L12 Pt<sub>3</sub>In | r2SCAN+rVV10+SOC | electronic DOS in a window of about ±0.4 eV centered on the Fermi energy 0.654 states/eV per atom
NbSe<sub>2</sub> (P6<sub>3</sub>/mmc, hexagonal), substitutional Al impurity at the Nb site (site 1 of 2), substituted fraction x = 1/12 | rVV10 | electronic DOS in a window of about ±0.4 eV centered on the Fermi energy 0.633 states/eV per atom
Pd<sub>3</sub>Sb<sub>2</sub>S<sub>2</sub> (I2<sub>1</sub>3, cubic), neutral Pd-on-Sb antisite defect, periodic cell with 28 atoms | DFT-PBEsol (remark: doubtful: this method may have relaxed the cell to another structure than the given one) | electronic DOS in a window of about ±0.4 eV centered on the Fermi energy 0.351 states/eV per atom
Ta4Pt (I4/m), Ni substituting for Pt, 1 in 5 | r2SCAN+rVV10 | electronic DOS in a window of about ±0.4 eV centered on the Fermi energy 0.753 states/eV per atom
ordered In<sub>0.5</sub>Ga<sub>0.5</sub>As (R-3m, rhombohedral), substitutional Tl impurity at the Ga site, substituted fraction x = 1/7 | DFT-PBEsol | electronic DOS in a window of about ±0.4 eV centered on the Fermi energy 0.506 states/eV per atom
Sr<sub>5</sub>Tl<sub>3</sub> (Fmmm, orthorhombic) | HSEsol | electronic DOS in a window of about ±0.4 eV centered on the Fermi energy 0.862 states/eV per atom
Y<sub>2</sub>Pt<sub>4</sub>ZnGa<sub>3</sub> (C222, orthorhombic) | SG4 | electronic DOS in a window of about ±0.4 eV centered on the Fermi energy 0.469 states/eV per atom
Ru4Ga (I4/m) | SCAN | electronic DOS in a window of about ±0.4 eV centered on the Fermi energy 1.134 states/eV per atom